Formula & System & Method & Substitution energy [eV] \\
\hline
Pt$_{3}$S$_{2}$Se$_{4}$ & Cl$_{Se}$ (site 1 of 2) in a sheet, 1 in every 12 substituted & DFT (r2SCAN) & 0.50 \\